| formula | symmetry | system | method | result |
|---|---|---|---|---|
| rocksalt scandium monophosphide(110) | - | film 9.3 angstroms in thickness | DFT (LDA) | DOS within ~0.2 eV of E_F 0.337 states/eV per atom |
| Sn2S3Se | P3m1 | - | DFT (LDA) | calculated largest energy gap near the Fermi level 0.460 eV; calculated ε(lowest unoccupied) − ε(highest occupied) 0.460 eV |